Calculated properties

HSE06 hybrid DFT gives Pb2ZrSnO6 (P4/mmm, No. 123) a calculated bandgap energy of 3.59 eV.
RPA@r2SCAN predicts that CdTiP2O8 (C2/m, No. 12) has a formation energy from the elements of -2.44 eV per atom.